Calculated properties

We ran r²SCAN on Mg2Zr (space group I4/mmm, tetragonal) (remark: the magnetic order is undecided) and found that its largest atomic moment is 0.56 μB, its magnetisation is 0.00 T, its size of the spin polarisation at Fermi level is 0.0 % and its lead of parallel spins over the best other order is -2 meV per magnetic atom.
When Yb2Pd2Cd (space group P4/mbm) is calculated with r²SCAN+rVV10 (remark: the magnetic order is undecided), the largest atomic moment is 0.28 μB, the magnetisation is 0.06 T, the size of the spin polarisation at Fermi level is 72 % and the lead of parallel spins over the best other order is 1 meV per magnetic atom.
When ZrNbCo2As2 (space group P21/m, monoclinic) is calculated with r²SCAN, the largest atomic moment is 0.81 μB, the magnetisation is 0.14 T, the size of the spin polarisation at Fermi level is 15 % and the lead of parallel spins over the best other order is 8 meV per magnetic atom.
When CaLa3AlSi5 (space group Amm2) is calculated with r²SCAN, the largest atomic moment is 0.08 μB, the magnetisation is 0.02 T, the size of the spin polarisation at Fermi level is 1 % and the lead of parallel spins over the best other order is 15 meV per magnetic atom.
We ran r²SCAN on NiAs-type FeSb (space group P63/mmc, hexagonal) and found that its largest atomic moment is 2.51 μB, its magnetisation is 0.00 T, its size of the spin polarisation at Fermi level is 0.0 % and its lead of parallel spins over the best other order is -135 meV per magnetic atom.
We ran r²SCAN on NbAsS2 (space group R-3m, rhombohedral) and found that its largest atomic moment is 0.43 μB, its magnetisation is 0.00 T, its size of the spin polarisation at Fermi level is 0.0 % and its lead of parallel spins over the best other order is -4.8 meV per magnetic atom.
We ran r²SCAN on TiNb3S6 (space group P6322, hexagonal) and found that its largest atomic moment is 0.77 μB, its magnetisation is 0.00 T, its size of the spin polarisation at Fermi level is 0.0 % and its lead of parallel spins over the best other order is -81 meV per magnetic atom.
When Sr2NiNbO6 (space group R-3, rhombohedral) is calculated with r²SCAN (remark: the magnetic order is undecided), the largest atomic moment is 1.00 μB, the magnetisation is 0.00 T, the size of the spin polarisation at Fermi level is 0.0 % and the lead of parallel spins over the best other order is -2 meV per magnetic atom.
We ran r²SCAN+rVV10 on FeOBr (space group Pmmn) and found that its largest atomic moment is 3.70 μB, its magnetisation is 0.00 T and its lead of parallel spins over the best other order is -177 meV per magnetic atom.